compound & symmetry & method & remark & result \\
\hline
PtNiZn₂Y₂Ge₄ & C222, No. 21 & PET-OMat-S (machine-learned potential) & - & energy of formation -0.61 eV/atom \\
YAg3P & P4mm & PET-MAD-S 1.6 (machine-learned potential) & - & highest zone-centre vibration of the computed cell 289.1 cm⁻¹ \\
HfPtNiZn & F-43m & LDA & - & density of states within about 0.2 eV of the Fermi level 0.575 states/eV per atom; mean Fermi velocity 5.270 10⁵ m/s \\
ordered Cd₀.₂₅Hg₀.₂₅Zn₀.₅Te & P3m1, No. 156 & PBEsol & doubtful: the gap is so narrow that the bands may be inverted & mean electron mass 0.03 m_e \\